Q: What does r²SCAN+rVV10 give for S4SeSn (space group P2/m) (under 8 GPa pressure)?
A: The frequency of the lowest Γ-point optical mode (negative values denote imaginary frequencies) is 35.29 cm⁻¹.

Q: What does r2SCAN give for O12WY6 (space group R-3)?
A: The frequency of the lowest Γ-point optical mode (negative values denote imaginary frequencies) is 113.1 cm⁻¹, the orientationally averaged electronic relative permittivity εr,∞ is 4.208, the isotropically averaged refractive index n(λ → ∞) is 2.051 and the birefringence Δn (ne − no) is -0.052.

Task: estimate the PBEsol result for C2CsCu (space group P4_2/mmc) (uniaxially strained by -0.75% along [110]).
Answer: frequency of the lowest Γ-point optical mode (negative values denote imaginary frequencies) 28.19 cm⁻¹, orientationally averaged electronic relative permittivity εr,∞ 3.785 and isotropically averaged refractive index n(λ → ∞) 1.946

Q: What does MACE-MPA-0+D3(BJ) (machine-learned potential) give for Br2Se2Zr (space group C2/m) (-3.6% biaxial strain parallel to (001), zero out-of-plane strain)?
A: The frequency of the lowest Γ-point optical mode (negative values denote imaginary frequencies) is 59.00 cm⁻¹.

Task: estimate the PBEsol result for BIn2P3 (space group I-4m2).
Answer: frequency of the lowest Γ-point optical mode (negative values denote imaginary frequencies) 51.69 cm⁻¹

Task: estimate the HSE06 result for O3-LiMoO2 (under 6 GPa pressure).
Answer: frequency of the lowest Γ-point optical mode (negative values denote imaginary frequencies) 287.4 cm⁻¹

Task: estimate the LDA result for Sn2Si2CGe3 (space group Amm2).
Answer: frequency of the lowest Γ-point optical mode (negative values denote imaginary frequencies) 48.09 cm⁻¹

Q: What does HSE06 give for Ba2ReH7 (space group Cm)?
A: The frequency of the lowest Γ-point optical mode (negative values denote imaginary frequencies) is 32.29 cm⁻¹.

Task: estimate the optB88-vdW result for AsGeV (space group I4mm).
Answer: frequency of the lowest Γ-point optical mode (negative values denote imaginary frequencies) 133.8 cm⁻¹

Task: estimate the r2SCAN result for AsBaRb (space group P4/nmm).
Answer: frequency of the lowest Γ-point optical mode (negative values denote imaginary frequencies) 41.93 cm⁻¹, mean κ_lat (T = 300 K) 1.450 W/(m·K), phonon thermal conductivity perpendicular to the c-axis at 300 K 1.573 W/(m·K), lattice thermal conductivity parallel to c (300 K) 1.205 W/(m·K) and κl,avg (300 K, no isotope scattering) 1.453 W/(m·K)

Q: What does PBEsol give for Br3ClCs2Hg (space group Immm) (-0.5% biaxial strain parallel to (100))?
A: The frequency of the lowest Γ-point optical mode (negative values denote imaginary frequencies) is 29.11 cm⁻¹, the orientationally averaged electronic relative permittivity εr,∞ is 3.815 and the isotropically averaged refractive index n(λ → ∞) is 1.953.

Q: What does MACE-MPA-0 (machine-learned potential) give for NiAs-type niobium monosulfide (uniaxially strained by -2% along [1-100])?
A: The frequency of the lowest Γ-point optical mode (negative values denote imaginary frequencies) is 124.7 cm⁻¹.

Task: estimate the HSE06 result for Ca6OSn2 (space group Fm-3m).
Answer: frequency of the lowest Γ-point optical mode (negative values denote imaginary frequencies) 41.56 cm⁻¹

Task: estimate the PET-MAD-S 1.6 (machine-learned potential) result for chalcopyrite silver indium telluride (under 1.5 GPa pressure).
Answer: frequency of the lowest Γ-point optical mode (negative values denote imaginary frequencies) 16.78 cm⁻¹

Q: What does PBEsol give for BeCdS3Zn (space group Cm)?
A: The frequency of the lowest Γ-point optical mode (negative values denote imaginary frequencies) is 69.04 cm⁻¹, the orientationally averaged electronic relative permittivity εr,∞ is 5.999 and the isotropically averaged refractive index n(λ → ∞) is 2.449.

Task: estimate the r2SCAN result for Cd2O8Zr3 (space group C2/m) (uniaxially strained by -2.4% along [001]).
Answer: frequency of the lowest Γ-point optical mode (negative values denote imaginary frequencies) 87.42 cm⁻¹, orientationally averaged electronic relative permittivity εr,∞ 4.164 and isotropically averaged refractive index n(λ → ∞) 2.041

Q: What does r²SCAN+D3(BJ) give for Cl6PtS2 (space group P-1) (under 2 GPa pressure)?
A: The frequency of the lowest Γ-point optical mode (negative values denote imaginary frequencies) is 69.81 cm⁻¹.

Task: estimate the PBEsol result for Ga7P6Sb (space group R3m) (cell parameters taken from In7P6Sb).
Answer: frequency of the lowest Γ-point optical mode (negative values denote imaginary frequencies) 35.11 cm⁻¹

Task: estimate the PBEsol result for Pt2Si2TiZr (space group P-4m2) (-0.8% biaxial strain parallel to (100)).
Answer: frequency of the lowest Γ-point optical mode (negative values denote imaginary frequencies) 104.4 cm⁻¹

Q: What does PBEsol give for LiAlSe2 (space group P-3m1)?
A: The frequency of the lowest Γ-point optical mode (negative values denote imaginary frequencies) is 131.5 cm⁻¹, the orientationally averaged electronic relative permittivity εr,∞ is 7.444, the isotropically averaged refractive index n(λ → ∞) is 2.728 and the birefringence Δn (ne − no) is -0.214.

Q: What does MACE-MPA-0 (machine-learned potential) give for CuGaSnTe4 (space group I-4) (cell parameters taken from CuAlSnTe4)?
A: The frequency of the lowest Γ-point optical mode (negative values denote imaginary frequencies) is 52.87 cm⁻¹.

Q: What does HSE06+D3(BJ) give for niobium disulphide (space group P6_3/mmc) (cell parameters taken from NbSe2)?
A: The frequency of the lowest Γ-point optical mode (negative values denote imaginary frequencies) is 19.72 cm⁻¹.

Task: estimate the SevenNet-l3i5 (machine-learned potential) result for Co4FeNi (space group P3m1).
Answer: frequency of the lowest Γ-point optical mode (negative values denote imaginary frequencies) 79.37 cm⁻¹

Q: What does HSE06 give for PtRh2Sc (space group P4/mmm) (under 10 GPa pressure)?
A: The frequency of the lowest Γ-point optical mode (negative values denote imaginary frequencies) is 164.6 cm⁻¹.

Task: estimate the PBEsol result for CsNa2 (space group P6_3/mmc).
Answer: frequency of the lowest Γ-point optical mode (negative values denote imaginary frequencies) 24.10 cm⁻¹

Task: estimate the PET-OMAD-S (machine-learned potential) result for HfIn3Y2 (space group P4/mmm).
Answer: frequency of the lowest Γ-point optical mode (negative values denote imaginary frequencies) 58.02 cm⁻¹

Task: estimate the r2SCAN result for Bi2KMg2Rb (space group P4mm).
Answer: frequency of the lowest Γ-point optical mode (negative values denote imaginary frequencies) 55.30 cm⁻¹, mean κ_lat (T = 300 K) 2.357 W/(m·K), phonon thermal conductivity perpendicular to the c-axis at 300 K 3.107 W/(m·K), lattice thermal conductivity parallel to c (300 K) 0.856 W/(m·K) and κl,avg (300 K, no isotope scattering) 2.393 W/(m·K)

Task: estimate the PET-OMat-S (machine-learned potential) result for Al3RhSc3Sn2 (space group P-62m).
Answer: frequency of the lowest Γ-point optical mode (negative values denote imaginary frequencies) 106.5 cm⁻¹

Q: What does vdW-DF give for AgSn2 (space group Fm-3m) (+0.8% biaxial strain parallel to (111))?
A: The frequency of the lowest Γ-point optical mode (negative values denote imaginary frequencies) is 64.60 cm⁻¹.

Task: estimate the LDA result for lithium niobite (LiNbO2) (+2% biaxial strain parallel to (10-10)).
Answer: frequency of the lowest Γ-point optical mode (negative values denote imaginary frequencies) 61.86 cm⁻¹, orientationally averaged electronic relative permittivity εr,∞ 8.508 and isotropically averaged refractive index n(λ → ∞) 2.917

Q: What does PBEsol+D3(BJ)-ATM give for Al3BN3P (space group P3m1)?
A: The frequency of the lowest Γ-point optical mode (negative values denote imaginary frequencies) is 133.3 cm⁻¹.

Task: estimate the MEAM (force field) result for Pt3V (space group Pm-3m) (+2% [111] uniaxial strain, lateral dimensions fixed).
Answer: frequency of the lowest Γ-point optical mode (negative values denote imaginary frequencies) 116.1 cm⁻¹